Simulation summary

1. beta-gallium oxide, complex formed by a Ca atom occupying a Ga lattice site and a missing O atom, charge 0, spin 1/2, on the O site with 3 Ga at a mean 1.91 Å and the Ga site with 6 O at a mean 2.00 Å, about C1 symmetry, nucleus: Ca with 5 O at 2.14 to 2.31 Å, part of the defect, 3.21 Å from the atom with the most spin: DD-PBE0 on HSE06 geometries (remark: this charge is never the stable one; the isotropic part lacks core polarization) A_iso(⁴³Ca) -27.6 MHz, anisotropic ⁴³Ca hyperfine constant b (A∥ = a + 2b) -3.11 MHz
2. wurtzite AlN (P63mc), Ca on Al's site next to Zr on Al's site, charge +1, spin 1/2, about C1 symmetry, nucleus: Ca with 5 N at 2.16 to 2.76 Å, part of the defect, 2.19 Å from the atom with the most spin: PBEsol on HSE06 geometries (remark: the isotropic part lacks core polarization) A_iso(⁴³Ca) 2.92 MHz, anisotropic ⁴³Ca hyperfine constant b (A∥ = a + 2b) -9.34 MHz
3. monoclinic hafnium oxide, complex formed by a Ca atom occupying a Hf lattice site and a Zr atom occupying a Hf lattice site, charge -1, spin 1/2, about C1 symmetry, nucleus: Ca with 7 O at 2.20 to 2.39 Å, part of the defect, 2.36 Å from the atom with the most spin: r2SCAN on HSE06 geometries (remark: this charge is never the stable one; the isotropic part lacks core polarization) A_iso(⁴³Ca) -8.71 MHz, anisotropic ⁴³Ca hyperfine constant b (A∥ = a + 2b) -2.54 MHz